Simulation summary

[optB88-vdW//rev-vdW-DF2] reaction Al(N(CH3)2)2(iPr-amd)* → Al(N(CH3)2)2* + iPr-amd* on Al/Ni-terminated NiAl(110), iPr-amd: N,N'-diisopropylacetamidinate (remark: the same calculation in rev-vdW-DF2 missed its lab check; the barrier may be too low, as DFT didn't follow the whole path): activation energy (Ea) relative to the adsorbed reactant state = 0.63 eV, transition-state level on the energy profile, with the gas-phase reactant as zero = -1.53 eV
[r2SCAN+rVV10//rev-vdW-DF2] surface reaction SiF3I(ads) → SiF3(ads) + I(ads) on C49-TiSi2(021) with Si termination (lattice parameters a < c < b) (remark: the same calculation in rev-vdW-DF2 missed its lab check): activation energy (Ea) relative to the adsorbed reactant state = 0.31 eV, transition-state level on the energy profile, with the gas-phase reactant as zero = -0.02 eV
[rev-vdW-DF2] bond cleavage in adsorbed SiH3N(C(CH3)(NCH(CH3)2))(CH(CH3)2) yielding the adsorbates iPr-amd and SiH3 on silicon-terminated NiSi2(111), iPr-amd: N,N'-diisopropylacetamidinate (remark: this method missed its lab check): activation energy (Ea) relative to the adsorbed reactant state = 0.34 eV, transition-state level on the energy profile, with the gas-phase reactant as zero = -0.31 eV
[RPBE//rev-vdW-DF2] bond cleavage in Ta(NH3)I5* yielding Ta(NH3)I4* + I* on ε-TaN(10-11) terminated by N atoms (remark: the top lies below the separated reactants or products): activation energy (Ea) relative to the adsorbed reactant state = -0.01 eV
[RPBE//rev-vdW-DF2] formation of MoO(NH)Cl* and Cl* from MoO(NH)Cl2* on the Mo/N-terminated β-Mo2N(001) slab (remark: the program warned about an electronic state): activation energy (Ea) relative to the adsorbed reactant state = 0.34 eV
[rev-vdW-DF2] reaction Ru(Me-amd)2* → Ru(CH3NC(CH3)NCH2)(Me-amd)* + H* on Ru(0001), Me-amd: N,N'-dimethylacetamidinate (remark: this method missed its lab check): activation energy (Ea) relative to the adsorbed reactant state = 0.44 eV
[optB88-vdW//rev-vdW-DF2] the reaction Ti(N(CH3)2)(NH2)* → Ti(N(CH3)2)* + NH2* on N/Ti-terminated TiN(100) (remark: the same calculation in rev-vdW-DF2 missed its lab check; the saddle has no imaginary mode on a rigid slab): activation energy (Ea) relative to the adsorbed reactant state = 2.06 eV
[r2SCAN+rVV10//rev-vdW-DF2] SiFI* → SiF* + I* step on the Si-terminated PtSi(011) slab (axes b < a < c) (remark: the same calculation in rev-vdW-DF2 missed its lab check): activation energy (Ea) relative to the adsorbed reactant state = 0.05 eV
[optB88-vdW//rev-vdW-DF2] CH3CHC(O)CHCHC* → CH2CHC(O)CHCHC* + H* on Rh(211) (remark: the same calculation in rev-vdW-DF2 missed its lab check): activation energy (Ea) relative to the adsorbed reactant state = 0.37 eV
[RPBE//rev-vdW-DF2] N(CH3)3* → CH3N(CH2)CH3* + H* on Mo(110): activation energy (Ea) relative to the adsorbed reactant state = 0.75 eV, transition-state level on the energy profile, with the gas-phase reactant as zero = 0.62 eV
[r2SCAN+rVV10//rev-vdW-DF2] loss of one CH3CH(CH2)CH3 ligand from Ta(CH3CH(CH2)CH3)I4* to form TaI4* and CH3CH(CH2)CH3* on aluminum-terminated Al3Ta(110) (remark: the same calculation in rev-vdW-DF2 missed its lab check): activation energy (Ea) relative to the adsorbed reactant state = 0.17 eV
[rev-vdW-DF2] the reaction AlH2F* → AlH2* + F* on Al/Rh-terminated RhAl(110) (remark: this method missed its lab check; the saddle has no imaginary mode on a rigid slab): activation energy (Ea) relative to the adsorbed reactant state = 1.38 eV, transition-state level on the energy profile, with the gas-phase reactant as zero = -1.69 eV
[optB88-vdW//rev-vdW-DF2] the reaction WOF3* → WF3* + O* on W(110) (remark: the same calculation in rev-vdW-DF2 missed its lab check; the barrier may be too low, as DFT didn't follow the whole path): activation energy (Ea) relative to the adsorbed reactant state = 0.68 eV
[rev-vdW-DF2] reaction NbH3(Cp)* → NbH2(Cp)* + H* on Si-terminated NbSi2(10-12) (remark: this method missed its lab check; the surface itself rearranges): activation energy (Ea) relative to the adsorbed reactant state = 0.31 eV
[optB88-vdW//rev-vdW-DF2] the reaction Al(EtCp)Cl* → Al(EtCp)* + Cl* on Al/Co-terminated CoAl(110) (remark: the same calculation in rev-vdW-DF2 missed its lab check; the barrier may be too low, as DFT didn't follow the whole path): activation energy (Ea) relative to the adsorbed reactant state = 0.92 eV
[optB88-vdW//rev-vdW-DF2] the reaction Ti(Cp)* → Ti* + (Cp)* on Al-terminated Al3Ti(110) (remark: the same calculation in rev-vdW-DF2 missed its lab check): activation energy (Ea) relative to the adsorbed reactant state = 2.39 eV
[rev-vdW-DF2] *CH2N → *CH2 + *N on CoSi2(111) (Si-terminated) (remark: this method missed its lab check): activation energy (Ea) relative to the adsorbed reactant state = 1.87 eV
[optB88-vdW//rev-vdW-DF2] *CH2CH → *C2H2 + *H on Mo5Si3(110) (Si-terminated) (remark: the same calculation in rev-vdW-DF2 missed its lab check; the barrier may be too low, as DFT didn't follow the whole path): activation energy (Ea) relative to the adsorbed reactant state = 0.79 eV
[optB88-vdW//rev-vdW-DF2] CHCCHCCH* → CHCCHCC* + H* on Al/Ir-terminated IrAl(110) (remark: the same calculation in rev-vdW-DF2 missed its lab check; a much lower path may exist): activation energy (Ea) relative to the adsorbed reactant state = 1.23 eV
[RPBE//rev-vdW-DF2] the reaction AlH(CH3)* → AlH* + CH3* on Al-terminated θ-CuAl2(001): activation energy (Ea) relative to the adsorbed reactant state = 0.66 eV
[optB88-vdW//rev-vdW-DF2] dissociation of adsorbed CH2OH to adsorbed CHOH and H on Sc/Si-terminated ScSi(010) (unit cell with c < a < b) (remark: the same calculation in rev-vdW-DF2 missed its lab check): activation energy (Ea) relative to the adsorbed reactant state = 1.74 eV
[optB88-vdW//rev-vdW-DF2] *CH3C(CH3)N → *CH3C(CH2)N + *H on TaSi2(10-12) (Si-terminated) (remark: the same calculation in rev-vdW-DF2 missed its lab check): activation energy (Ea) relative to the adsorbed reactant state = 1.13 eV
[optB88-vdW//rev-vdW-DF2] H abstraction from adsorbed cyclo[CH2CH2CH2CH2CH2CH] giving adsorbed cyclo[CH2CH2CH2CH2CHCH] and adsorbed H on Ru/Si-terminated CsCl-type RuSi(110) (remark: the same calculation in rev-vdW-DF2 missed its lab check): activation energy (Ea) relative to the adsorbed reactant state = 1.06 eV
[r2SCAN+rVV10//rev-vdW-DF2] reaction ring-C6* → chain-C6* on Al-terminated γ-TiAl(110), chain-C6: a chain of bare carbon atoms, ring-C6: a ring of bare carbon atoms (remark: the same calculation in rev-vdW-DF2 missed its lab check; the surface itself rearranges; the slab's lower magnetic state isn't used): activation energy (Ea) relative to the adsorbed reactant state = 0.55 eV
[RPBE//rev-vdW-DF2] CH3CH2C* → CH3CHC* + H* on Ir(111): activation energy (Ea) relative to the adsorbed reactant state = 0.96 eV
[RPBE//rev-vdW-DF2] decomposition of adsorbed SiH3CH3 to adsorbed SiH2CH3 and adsorbed H on silicon-terminated TiSi(210) (indexed with b < c < a): activation energy (Ea) relative to the adsorbed reactant state = 0.30 eV, transition-state level on the energy profile, with the gas-phase reactant as zero = -0.08 eV
[optB88-vdW//rev-vdW-DF2] the reaction Ru(tmm)(CO)3* → Ru(CH2C(CH)CH2)(CO)3* + H* on Al-terminated RuAl(100) precovered with 1.9 tmm per nm², 1.61 nm² cell, tmm: trimethylenemethane (remark: the same calculation in rev-vdW-DF2 missed its lab check on clean surfaces' barriers): activation energy (Ea) relative to the adsorbed reactant state = 1.19 eV, transition-state destabilization relative to the clean surface, both energies referenced to the gas (positive = less stable) = -0.16 eV
[r2SCAN+rVV10//rev-vdW-DF2] the reaction SiCl2CH3* → CH3* + SiCl2* on Si-terminated tetragonal MoSi2(112) (remark: the same calculation in rev-vdW-DF2 missed its lab check; only an estimate, as no saddle converged): activation energy (Ea) relative to the adsorbed reactant state = 1.05 eV
[optB88-vdW//rev-vdW-DF2] *SiCl2N(C(CH3)(NCH3))(CH3) dissociation to *SiClN(C(CH3)(NCH3))(CH3) + *Cl on the Si termination of RhSi(011) (MnP-type cell with b < a < c) (remark: the same calculation in rev-vdW-DF2 missed its lab check): activation energy (Ea) relative to the adsorbed reactant state = 0.07 eV
[RPBE//rev-vdW-DF2] SiCl2F* → SiCl2* + F* step on the Si-terminated IrSi(011) slab (axes b < a < c): activation energy (Ea) relative to the adsorbed reactant state = 0.39 eV
[rev-vdW-DF2] CH3N(CH)CH2CH(CH3)O* → CH3N(C)CH2CH(CH3)O* + H* on Ni(111) (remark: this method missed its lab check): activation energy (Ea) relative to the adsorbed reactant state = 0.09 eV
[optB88-vdW//rev-vdW-DF2] CH3C(O)CHC(CH2)O* → CH2C(O)CHC(CH2)O* + H* on Pt(111) (remark: the same calculation in rev-vdW-DF2 missed its lab check): activation energy (Ea) relative to the adsorbed reactant state = 0.94 eV